| formula | system | method | remark | result |
|---|---|---|---|---|
| amorphous La2O3 network | reaction La-O + H2 → La-H + H-O of one molecule with one La-O bond, at one 2.44 Å bond picked for a low transition state, with the attacked La bonded to 6 O, and the leaving O to 4 La at angles of 90°, 119° and 137° to the bond, with the molecule beside it, before it reacts | r²SCAN+rVV10 | a learned potential made the glass | separation between the La under attack and the departing O 2.48 Å; separation between the La under attack and the incoming molecule's attacking H 2.67 Å; distance between the molecule's attacking and transferred hydrogen atoms 0.77 Å; O(leaving)–H(transferred) distance 2.20 Å |
| amorphous LaAlO3 network | reaction La-O + HBr → La-Br + H-O of one molecule with one La-O bond, at one 2.45 Å bond picked for a low transition state, with the attacked La bonded to 7 O, and the leaving O to 1 Al and 2 La at angles of 96° and 122° to the bond, in the product | r²SCAN+rVV10 | a learned potential made the glass; other bonds change too; the molecule falls apart with no barrier; the attacked bond doesn't fully break | separation between the La under attack and the departing O 2.76 Å; La–Br distance (attacked atom to the molecule's Br) 3.16 Å; distance d(Br–H) between the molecule's Br and the H being transferred 2.29 Å; O(leaving)–H(transferred) distance 0.99 Å |
| amorphous La2Si2O7 network | reaction La-O + HBr → La-Br + H-O of one molecule with one La-O bond, at one 2.52 Å bond picked as typical, with the attacked La bonded to 8 O, and the leaving O to 1 Si and 3 La at angles of 96°, 113° and 125° to the bond, in the product | r²SCAN+rVV10 | a learned potential made the glass; other bonds change too; the molecule falls apart with no barrier; the attacked bond doesn't fully break | separation between the La under attack and the departing O 2.74 Å; La–Br distance (attacked atom to the molecule's Br) 3.21 Å; distance d(Br–H) between the molecule's Br and the H being transferred 3.58 Å; O(leaving)–H(transferred) distance 0.98 Å |